AlH2(acac) adsorbed on Al-terminated NiAl(100), acac: acetylacetonate
functional: rev-vdW-DF2
remark: a bond is so stretched that an adsorbate may be little more than its pieces
shortest adsorbate-surface Al-Al bond length: 2.79 Å
closest O(ads)–Al(surf) contact: 1.83 Å
closest C(ads)–Al(surf) contact: 2.14 Å
closest H(ads)–Al(surf) contact: 1.66 Å
largest C-C bond length inside the adsorbate: 1.52 Å
longest Al–O bond in the adsorbed species: 1.94 Å

hafnium monocarbide (Fm-3m, cubic), (110) surface, 16.4 Å slab, relaxed in the 1×1 cell, cut between atomic planes 1.64 Å apart, with Hf and C outermost on both sides, for the outermost C atom
functional: r2SCAN
atomic displacement along the outward surface normal from the bulk-truncated position: -0.06 Å
magnitude of the lateral shift from the unrelaxed bulk position: 0.00 Å
Bader charge: -1.76 e
minimum C-Hf distance: 2.256 Å